Relaxed structures from a DFT study of a Ga vacancy near the interface of pseudomorphic Al0.25Ga0.75N on GaN(0001)

They can include metastable forms and reference structures, such as a clean host or a free molecule. Learned potentials proposed many of the starting structures, and made any amorphous part.

A periodic cell (Al40Ga279N320, charge -3), relaxed in HSE06:
639
Lattice="12.7344 11.0283 0 -12.7344 11.0283 0 0 0 25.7721" pbc="T T T"
N -0.001 1.84 0.695
N -4.776 4.593 0.713
N -1.592 4.595 0.704
N 1.589 4.597 0.695
N 4.777 4.595 0.704
N -6.367 7.351 0.666
N -3.184 7.354 0.713
N -0.001 7.353 0.666
N 3.182 7.355 0.711
N 6.365 7.352 0.668
N -11.142 10.108 0.695
N -7.959 10.106 0.695
N -4.774 10.108 0.711
N -1.595 10.109 0.714
N 1.593 10.109 0.714
N 4.772 10.109 0.714
N 7.959 10.108 0.711
N 11.137 10.106 0.695
N -9.552 12.866 0.651
N -6.368 12.87 0.704
N -3.186 12.866 0.669
N -0.001 12.87 0.715
N 3.183 12.868 0.67
N 6.367 12.869 0.713
N 9.549 12.868 0.659
N -4.781 15.621 0.713
N -1.593 15.623 0.714
N 1.589 15.625 0.715
N 4.778 15.623 0.714
N -3.186 18.382 0.711
N -0.001 18.378 0.66
N 3.183 18.381 0.705
Ga -3.178 3.666 1.349
Ga 3.178 3.665 1.343
Ga -4.781 6.435 1.346
Ga -1.587 6.43 1.347
Ga 1.586 6.429 1.345
Ga 4.778 6.43 1.347
Ga -6.374 9.187 1.345
Ga -0.002 9.182 1.344
Ga 6.368 9.184 1.345
Ga -7.972 11.949 1.343
Ga 11.142 11.948 1.343
Ga -4.779 11.951 1.347
Ga -1.6 11.951 1.344
Ga 1.596 11.951 1.344
Ga 4.772 11.951 1.344
Ga 7.97 11.951 1.347
Ga -3.188 14.7 1.346
Ga 3.183 14.703 1.345
Ga -4.782 17.464 1.346
Ga -1.585 17.469 1.347
Ga 1.585 17.473 1.349
Ga 4.776 17.469 1.347
Ga 0 20.218 1.343
Ga 0.003 3.671 1.355
Ga -9.554 9.196 1.355
Ga -3.187 9.19 1.357
Ga 3.183 9.188 1.357
Ga 9.555 9.193 1.358
Ga -11.139 11.95 1.357
Ga -6.376 14.701 1.362
Ga -0.002 14.709 1.358
Ga 6.369 14.706 1.359
N -3.179 3.671 3.297
N 0.005 3.686 3.279
N 3.177 3.684 3.271
N -4.775 6.432 3.297
N -1.59 6.435 3.295
N 1.589 6.441 3.293
N 4.775 6.435 3.295
N -9.54 9.189 3.279
N -6.363 9.184 3.293
N -3.183 9.191 3.304
N -0.001 9.191 3.297
N 3.182 9.193 3.305
N 6.364 9.189 3.296
N 9.544 9.186 3.301
N -11.142 11.948 3.278
N -7.956 11.938 3.271
N -4.775 11.949 3.295
N 7.96 11.949 3.295
N 11.134 11.938 3.271
N -1.594 11.95 3.297
N 1.592 11.951 3.297
N 4.772 11.95 3.297
N -6.375 14.701 3.305
N -3.187 14.702 3.297
N -0.001 14.707 3.306
N 3.182 14.705 3.298
N 6.369 14.704 3.305
N -4.781 17.46 3.297
N -1.592 17.462 3.296
N 1.589 17.468 3.298
N 4.777 17.462 3.296
N -0.013 20.215 3.271
Ga -4.764 4.59 3.942
Ga 1.592 4.583 3.939
Ga -3.181 7.349 3.939
Ga 0 7.347 3.942
Ga 3.182 7.346 3.939
Ga 6.362 7.349 3.942
Ga -6.369 7.353 3.943
Ga -7.97 10.115 3.939
Ga -4.782 10.111 3.939
Ga -1.593 10.11 3.938
Ga 1.59 10.11 3.937
Ga 4.776 10.11 3.938
Ga 7.962 10.111 3.939
Ga 11.153 10.115 3.939
Ga -3.192 12.865 3.942
Ga -0.002 12.87 3.938
Ga 3.183 12.871 3.941
Ga 6.373 12.864 3.939
Ga -4.787 15.619 3.942
Ga -1.597 15.629 3.94
Ga 1.592 15.637 3.941
Ga 4.777 15.629 3.94
Ga -3.184 18.381 3.94
Ga 0.013 1.829 3.992
Ga -1.574 4.581 3.954
Ga 4.754 4.581 3.954
Ga -11.144 10.125 3.992
Ga -9.567 12.857 3.995
Ga -6.392 12.856 3.954
Ga 9.573 12.857 3.957
Ga 0.001 18.404 3.957
Ga 3.181 18.403 3.954
N -0.171 1.936 5.826
N -11.144 9.91 5.826
N -9.382 12.965 5.828
N -4.773 4.594 5.895
N -1.605 4.638 5.898
N 1.591 4.611 5.887
N 4.786 4.638 5.898
N -6.358 7.347 5.896
N -3.186 7.365 5.893
N 0.001 7.364 5.895
N 3.18 7.364 5.893
N 6.368 7.366 5.894
N -7.947 10.101 5.887
N -4.771 10.107 5.893
N -1.589 10.113 5.894
N 1.59 10.116 5.893
N 4.771 10.113 5.894
N 7.952 10.107 5.893
N 11.129 10.101 5.887
N -6.326 12.858 5.898
N -3.172 12.861 5.894
N 0.002 12.868 5.893
N 3.179 12.868 5.894
N 6.353 12.861 5.893
N 9.508 12.859 5.899
N -4.779 15.622 5.895
N -1.603 15.609 5.894
N 1.591 15.622 5.894
N 4.784 15.609 5.893
N -0.031 18.345 5.9
N 3.212 18.345 5.898
N -3.195 18.375 5.894
Ga 0.01 3.632 6.514
Ga 3.171 3.633 6.514
Ga -3.162 3.665 6.516
Ga -4.77 6.431 6.526
Ga -1.594 6.441 6.529
Ga 1.591 6.421 6.526
Ga 4.775 6.441 6.529
Ga -9.584 9.22 6.514
Ga -6.379 9.195 6.525
Ga -3.188 9.195 6.528
Ga 0 9.191 6.528
Ga 3.181 9.191 6.528
Ga 6.369 9.195 6.528
Ga 9.56 9.195 6.525
Ga -4.772 11.946 6.529
Ga -1.588 11.949 6.528
Ga 4.77 11.949 6.528
Ga 7.953 11.946 6.529
Ga -8.004 11.959 6.514
Ga 1.59 11.951 6.528
Ga 11.186 11.959 6.514
Ga -6.391 14.693 6.516
Ga -3.194 14.699 6.527
Ga -0.002 14.711 6.526
Ga 3.183 14.712 6.526
Ga 6.375 14.698 6.526
Ga -4.782 17.459 6.526
Ga -1.601 17.454 6.529
Ga 1.591 17.485 6.516
Ga 4.781 17.454 6.529
Ga 0.031 20.249 6.514
N -3.185 3.677 8.484
N -0.006 3.69 8.489
N 3.187 3.691 8.487
N -4.773 6.433 8.487
N -1.595 6.444 8.49
N 1.591 6.439 8.488
N 4.776 6.444 8.49
N -9.542 9.178 8.489
N -6.364 9.188 8.488
N -3.183 9.194 8.49
N 0 9.195 8.487
N 3.181 9.195 8.489
N 6.364 9.194 8.488
N 9.546 9.187 8.49
N -7.946 11.944 8.487
N -4.768 11.945 8.491
N -1.589 11.948 8.487
N 1.59 11.949 8.487
N 4.77 11.948 8.488
N 7.948 11.945 8.491
N 11.127 11.944 8.487
N -6.368 14.705 8.486
N -3.187 14.701 8.487
N -0.002 14.703 8.488
N 3.183 14.704 8.486
N 6.368 14.701 8.489
N -4.779 17.461 8.487
N -1.6 17.453 8.49
N 1.591 17.459 8.483
N 4.781 17.453 8.49
N -0.011 20.206 8.487
N -11.144 11.947 8.736
Ga 0.025 1.821 9.076
Ga -4.768 4.593 9.113
Ga -1.585 4.592 9.108
Ga 1.592 4.581 9.107
Ga 4.764 4.592 9.108
Ga 0.001 7.35 9.114
Ga 3.18 7.348 9.117
Ga -6.368 7.354 9.113
Ga -3.184 7.352 9.118
Ga 6.365 7.354 9.116
Ga -11.145 10.14 9.075
Ga -7.972 10.117 9.107
Ga -4.783 10.111 9.117
Ga -1.592 10.11 9.119
Ga 1.589 10.111 9.119
Ga 4.776 10.11 9.119
Ga 7.961 10.11 9.117
Ga 11.155 10.117 9.107
Ga -9.579 12.851 9.073
Ga -6.377 12.861 9.109
Ga -3.186 12.865 9.117
Ga -0.001 12.868 9.119
Ga 3.182 12.869 9.116
Ga 6.367 12.864 9.119
Ga 9.559 12.862 9.106
Ga -4.783 15.621 9.113
Ga -1.598 15.624 9.117
Ga 1.592 15.632 9.113
Ga 4.777 15.624 9.117
Ga -3.185 18.381 9.115
Ga -0.002 18.389 9.106
Ga 3.183 18.388 9.108
N -0.036 1.855 11.101
N -4.776 4.597 11.079
N -1.601 4.607 11.079
N 1.593 4.602 11.082
N 4.778 4.607 11.079
N -6.366 7.35 11.075
N -3.186 7.354 11.082
N -0.001 7.357 11.076
N 3.182 7.354 11.081
N 6.368 7.357 11.076
N -11.146 10.07 11.101
N -7.954 10.108 11.082
N -4.777 10.11 11.082
N -1.589 10.112 11.081
N 1.588 10.113 11.081
N 4.775 10.112 11.081
N 7.953 10.111 11.082
N 11.14 10.108 11.082
N -9.517 12.887 11.096
N -6.357 12.865 11.079
N -3.18 12.865 11.077
N 0 12.863 11.081
N 3.181 12.866 11.075
N 6.361 12.863 11.082
N 9.538 12.868 11.074
N -4.773 15.625 11.079
N -1.597 15.619 11.081
N 1.593 15.621 11.078
N 4.773 15.619 11.081
N -3.187 18.376 11.081
N -0.006 18.369 11.073
N 3.187 18.366 11.079
Ga -11.142 11.948 11.607
Ga -3.182 3.673 11.705
Ga -0.005 3.674 11.694
Ga 3.186 3.673 11.705
Ga -4.779 6.434 11.709
Ga -1.592 6.435 11.709
Ga 1.589 6.43 11.708
Ga 4.777 6.435 11.708
Ga -9.556 9.188 11.694
Ga -6.373 9.19 11.707
Ga -3.187 9.192 11.7
Ga -0.001 9.188 11.712
Ga 3.182 9.19 11.701
Ga 6.368 9.19 11.711
Ga 9.554 9.192 11.696
Ga -4.775 11.949 11.709
Ga -1.594 11.949 11.713
Ga 1.593 11.949 11.713
Ga 4.771 11.949 11.713
Ga 7.96 11.949 11.709
Ga -7.962 11.952 11.705
Ga 11.14 11.952 11.706
Ga -6.371 14.703 11.694
Ga -3.187 14.701 11.71
Ga -0.001 14.706 11.699
Ga 3.182 14.704 11.71
Ga 6.368 14.704 11.699
Ga -4.778 17.462 11.709
Ga -1.591 17.461 11.707
Ga 1.589 17.465 11.704
Ga 4.776 17.461 11.707
Ga 0.002 20.214 11.706
N -11.113 11.965 13.644
N -3.186 3.642 13.676
N -0.002 3.685 13.657
N 3.184 3.651 13.681
N -4.805 6.45 13.677
N -1.563 6.455 13.677
N 1.56 6.457 13.677
N 4.805 6.455 13.677
N -9.545 9.184 13.657
N -6.364 9.153 13.677
N -3.183 9.192 13.654
N -0.001 9.158 13.678
N 3.182 9.193 13.654
N 6.364 9.157 13.678
N 9.546 9.188 13.653
N -7.982 11.961 13.681
N -4.743 11.965 13.678
N -1.621 11.965 13.678
N 1.621 11.965 13.678
N 4.742 11.965 13.678
N 7.985 11.965 13.678
N 11.103 11.962 13.681
N -6.367 14.705 13.652
N -3.185 14.669 13.678
N -0.001 14.703 13.653
N 3.182 14.668 13.677
N 6.366 14.703 13.653
N -4.808 17.478 13.677
N -1.565 17.475 13.677
N 1.56 17.476 13.676
N 4.806 17.476 13.677
N -0.008 20.178 13.681
Al -9.559 12.862 14.246
Ga 0.008 1.835 14.258
Ga -4.776 4.594 14.286
Ga -1.59 4.594 14.284
Ga 1.589 4.595 14.283
Ga 4.774 4.595 14.284
Al -6.368 7.352 14.272
Ga -3.184 7.354 14.286
Al -0.001 7.353 14.273
Ga 3.182 7.354 14.286
Al 6.366 7.353 14.273
Ga -11.142 10.119 14.258
Ga -7.961 10.108 14.283
Ga -4.776 10.109 14.286
Ga -1.595 10.109 14.289
Ga 1.592 10.109 14.289
Ga 4.773 10.109 14.289
Ga 7.96 10.109 14.286
Ga 11.14 10.108 14.282
Ga -6.37 12.867 14.284
Al -3.185 12.866 14.274
Ga -0.001 12.869 14.289
Al 3.182 12.867 14.276
Ga 6.367 12.868 14.287
Al 9.551 12.866 14.272
Ga -4.78 15.622 14.285
Ga -1.592 15.623 14.287
Ga 1.589 15.624 14.286
Ga 4.777 15.623 14.286
Ga -3.185 18.382 14.285
Al -0.002 18.381 14.271
Ga 3.183 18.383 14.284
N -0.001 1.874 16.234
N -4.808 4.578 16.247
N -1.565 4.58 16.247
N 1.56 4.581 16.247
N 4.807 4.58 16.247
N -6.368 7.351 16.171
N -3.185 7.388 16.248
N -0.002 7.354 16.172
N 3.183 7.389 16.248
N 6.366 7.353 16.172
N -11.113 10.091 16.234
N -7.988 10.09 16.247
N -4.745 10.092 16.247
N -1.623 10.093 16.249
N 1.621 10.093 16.249
N 4.743 10.093 16.249
N 7.987 10.092 16.248
N 11.109 10.091 16.247
N -9.552 12.867 16.158
N -6.366 12.903 16.247
N -3.183 12.866 16.173
N -0.001 12.901 16.249
N 3.182 12.866 16.174
N 6.365 12.901 16.248
N 9.546 12.868 16.172
N -4.806 15.606 16.247
N -1.562 15.604 16.248
N 1.56 15.604 16.248
N 4.804 15.605 16.248
N -3.185 18.415 16.247
N -0.001 18.377 16.171
N 3.183 18.412 16.247
Ga -3.185 3.668 16.845
Al -0.001 3.674 16.833
Ga 3.182 3.665 16.836
Ga -4.784 6.437 16.846
Ga -1.586 6.437 16.846
Ga 1.584 6.437 16.845
Ga 4.781 6.437 16.846
Al -9.554 9.192 16.833
Ga -6.369 9.182 16.845
Al -3.185 9.191 16.844
Ga -0.001 9.182 16.848
Al 3.182 9.19 16.845
Ga 6.366 9.182 16.847
Al 9.55 9.191 16.841
Ga -11.137 11.951 16.829
Ga -7.97 11.953 16.836
Ga -4.77 11.952 16.846
Ga -1.6 11.952 16.849
Ga 1.598 11.952 16.85
Ga 4.767 11.952 16.849
Ga 7.966 11.952 16.846
Ga 11.138 11.953 16.836
Al -6.368 14.705 16.841
Ga -3.185 14.696 16.847
Al -0.001 14.705 16.844
Ga 3.182 14.697 16.848
Al 6.366 14.705 16.843
Ga -4.783 17.466 16.846
Ga -1.586 17.466 16.846
Ga 1.584 17.465 16.845
Ga 4.781 17.466 16.845
Ga 0.002 20.212 16.835
N -0.002 3.677 18.729
N -9.552 9.189 18.729
N -3.184 9.191 18.737
N 3.182 9.192 18.738
N 9.548 9.189 18.735
N -6.367 14.705 18.735
N -0.001 14.704 18.738
N 6.366 14.704 18.737
N -3.186 3.639 18.804
N 3.183 3.639 18.798
N -4.809 6.452 18.805
N -1.56 6.453 18.805
N 1.558 6.454 18.804
N 4.807 6.453 18.805
N -6.367 9.152 18.804
N -0.001 9.154 18.807
N 6.365 9.153 18.806
N -11.111 11.966 18.794
N -7.992 11.966 18.798
N -4.743 11.966 18.805
N -1.625 11.966 18.808
N 1.623 11.967 18.808
N 4.741 11.966 18.808
N 7.989 11.966 18.805
N 11.108 11.966 18.798
N -3.185 14.667 18.806
N 3.182 14.666 18.807
N -4.81 17.48 18.805
N -1.561 17.479 18.805
N 1.558 17.479 18.804
N 4.807 17.479 18.805
N -0.001 20.18 18.798
Ga 0 1.845 19.399
Ga -4.783 4.591 19.409
Ga -1.585 4.591 19.405
Ga 1.584 4.59 19.402
Ga 4.78 4.591 19.405
Al -6.368 7.352 19.407
Ga -3.185 7.36 19.41
Al -0.001 7.352 19.408
Ga 3.182 7.36 19.409
Al 6.366 7.352 19.408
Ga -11.137 10.107 19.399
Ga -7.968 10.106 19.402
Ga -4.77 10.106 19.409
Ga -1.6 10.106 19.411
Ga 1.597 10.106 19.412
Ga 4.768 10.106 19.411
Ga 7.965 10.106 19.409
Ga 11.136 10.106 19.402
Al -9.553 12.866 19.398
Ga -6.37 12.874 19.405
Al -3.185 12.867 19.409
Ga -0.001 12.875 19.412
Al 3.183 12.867 19.411
Ga 6.367 12.874 19.41
Al 9.551 12.866 19.404
Ga -4.784 15.62 19.409
Ga -1.587 15.62 19.41
Ga 1.584 15.62 19.41
Ga 4.781 15.62 19.41
Ga -3.185 18.388 19.408
Al -0.001 18.381 19.404
Ga 3.182 18.389 19.405
N -6.368 7.351 21.295
N -0.002 7.354 21.296
N 6.366 7.353 21.297
N -9.552 12.867 21.286
N -3.184 12.867 21.298
N 3.182 12.867 21.3
N 9.548 12.867 21.292
N -0.002 18.379 21.292
N -0.001 1.876 21.355
N -4.81 4.577 21.366
N -1.561 4.577 21.361
N 1.558 4.578 21.359
N 4.807 4.577 21.361
N -3.185 7.39 21.366
N 3.183 7.391 21.365
N -11.111 10.09 21.355
N -7.992 10.09 21.359
N -4.743 10.091 21.365
N -1.625 10.091 21.368
N 1.623 10.091 21.369
N 4.742 10.091 21.369
N 7.989 10.091 21.365
N 11.108 10.09 21.359
N -6.368 12.904 21.361
N -0.001 12.904 21.369
N 6.366 12.904 21.367
N -4.808 15.605 21.366
N -1.561 15.604 21.367
N 1.558 15.604 21.367
N 4.806 15.604 21.367
N -3.185 18.417 21.365
N 3.183 18.417 21.362
Ga -3.184 3.667 21.971
Al -0.001 3.675 21.967
Ga 3.182 3.666 21.967
Ga -4.784 6.438 21.974
Ga -1.585 6.437 21.973
Ga 1.583 6.437 21.971
Ga 4.782 6.437 21.973
Al -9.553 9.191 21.967
Ga -6.369 9.182 21.97
Al -3.185 9.19 21.975
Ga -0.001 9.181 21.975
Al 3.183 9.19 21.976
Ga 6.367 9.181 21.975
Al 9.55 9.19 21.971
Ga -11.136 11.952 21.964
Ga -7.969 11.952 21.967
Ga -4.77 11.952 21.973
Ga -1.601 11.952 21.976
Ga 1.598 11.952 21.977
Ga 4.767 11.952 21.976
Ga 7.967 11.952 21.973
Ga 11.135 11.952 21.967
Al -6.369 14.704 21.971
Ga -3.185 14.696 21.975
Al -0.001 14.705 21.976
Ga 3.182 14.697 21.976
Al 6.366 14.705 21.976
Ga -4.784 17.466 21.974
Ga -1.585 17.467 21.973
Ga 1.583 17.467 21.971
Ga 4.782 17.467 21.973
Ga 0 20.211 21.967
N -3.185 3.637 23.922
N 3.183 3.637 23.916
N -0.002 3.677 23.854
N -4.81 6.453 23.927
N -1.558 6.454 23.924
N 1.556 6.455 23.922
N 4.808 6.454 23.924
N -6.367 9.149 23.921
N -9.552 9.189 23.854
N -3.184 9.19 23.865
N -0.001 9.152 23.929
N 3.182 9.191 23.866
N 6.366 9.151 23.928
N 9.547 9.189 23.859
N -11.109 11.967 23.911
N -7.994 11.967 23.916
N -4.742 11.967 23.925
N -1.627 11.968 23.93
N 1.625 11.968 23.93
N 4.74 11.968 23.93
N 7.992 11.967 23.925
N 11.106 11.967 23.916
N -6.368 14.705 23.86
N -3.185 14.665 23.928
N -0.001 14.705 23.867
N 3.182 14.666 23.93
N 6.366 14.705 23.866
N -4.812 17.481 23.927
N -1.56 17.481 23.925
N 1.556 17.481 23.922
N 4.809 17.481 23.925
N -0.001 20.178 23.916
Ga 0.001 1.842 24.531
Ga -4.778 4.592 24.538
Ga -1.587 4.59 24.534
Ga 1.586 4.591 24.529
Ga 4.777 4.59 24.534
Al -6.368 7.353 24.545
Ga -3.184 7.356 24.538
Al -0.001 7.351 24.544
Ga 3.182 7.356 24.536
Al 6.365 7.351 24.546
Ga -11.139 10.109 24.531
Ga -7.966 10.107 24.529
Ga -4.774 10.107 24.536
Ga -1.599 10.107 24.538
Ga 1.595 10.106 24.538
Ga 4.77 10.107 24.538
Ga 7.964 10.107 24.537
Ga 11.138 10.107 24.529
Al -9.554 12.865 24.538
Ga -6.371 12.872 24.534
Al -3.187 12.867 24.546
Ga -0.002 12.873 24.538
Al 3.183 12.868 24.547
Ga 6.368 12.872 24.538
Al 9.552 12.866 24.541
Ga -4.784 15.62 24.538
Ga -1.59 15.623 24.538
Ga 1.586 15.625 24.539
Ga 4.78 15.623 24.538
Ga -3.185 18.387 24.537
Al -0.001 18.382 24.542
Ga 3.182 18.388 24.534
